Simulation summary

crystal, system, functional, remark, relative energy ΔE of the reactant complex (free gas + empty glass = 0) [eV]
hydrogenated amorphous silicon carbonitride (SiCN:H) with 39% H (modelled as Si36N22C28H54), "reaction Si-C + HBr → Si-Br + H-C of one molecule with one Si-C bond, at one 1.87 Å bond picked as typical, with the attacked Si bonded to 1 N and 3 C, and the leaving C to 2 H and 2 Si at angles of 105°, 113° and 117° to the bond", r²SCAN on r²SCAN+rVV10 geometries, not checked against measurements; the glass is a bond-switching model, -0.18